Task: estimate the r2SCAN meta-GGA result for interstitial I in OsAl (Pm-3m, No. 221) (host Al forced off its site and replaced there by I, exposed to 1 bar I2 gas, compound formation suppressed) (remark: not checked against measurements; the lowest interstitial has a host atom off its site, which may take a high barrier to reach; the small cell strains the interstitial, raising its energy).
Answer: log₁₀ c<sub>eq</sub> (dissolved I atoms per host atom, T = 100 °C) -145.6, log₁₀ c<sub>eq</sub> (dissolved I atoms per host atom, T = 400 °C) -82.7 and log₁₀ c<sub>eq</sub> (dissolved I atoms per host atom, T = 800 °C) -53.5

Task: estimate the PBEsol on rescaled r2SCAN geometries result for interstitial I in Ni<sub>2</sub>Al<sub>3</sub> (P-3m1, No. 164) (host Al forced off its site and replaced there by I, exposed to 1 bar HI + 1 bar H<sub>2</sub>, compound formation suppressed) (remark: not checked against measurements; the lowest interstitial has a host atom off its site, which may take a high barrier to reach; in the undisturbed crystal it would dissolve less, bind to vacancies much more strongly and perhaps move faster).
Answer: log₁₀ c<sub>eq</sub> (dissolved I atoms per host atom, T = 100 °C) -57.1, log₁₀ c<sub>eq</sub> (dissolved I atoms per host atom, T = 400 °C) -33.8 and log₁₀ c<sub>eq</sub> (dissolved I atoms per host atom, T = 800 °C) -22.8